Simulation summary

When gaseous Ni(EtCp)(OH) (name: (ethylcyclopentadienyl)(hydroxo)nickel) is calculated with B2GP-PLYP-D3(BJ)//ωB97X-D3(BJ) (remark: not checked against measurements), the vertical IP is 8.22 eV and the IE_ad is 7.94 eV. When gaseous GaMe2(SiMe3) (name: dimethyl(trimethylsilyl)gallium) is calculated with ωB97M-V//ωB97X-D3(BJ) (remark: not checked against measurements), the vertical IP is 8.28 eV, the IE_ad is 7.46 eV, the EA_ad is 0.16 eV and the anion vertical electron detachment energy (VEDE) is 0.83 eV. We ran PBE0-D3(BJ)//ωB97X-D3(BJ) on gaseous ZrI4 (name: zirconium tetraiodide) and found that its vertical IP is 9.17 eV. When gaseous Ti(NMe2)2(OH)2 (name: bis(dimethylamido)dihydroxotitanium) is calculated with ωB97M-V//ωB97X-D3(BJ) (remark: not checked against measurements), the vertical IP is 7.96 eV, the IE_ad is 7.02 eV, the EA_ad is 0.48 eV and the anion vertical electron detachment energy (VEDE) is 1.08 eV.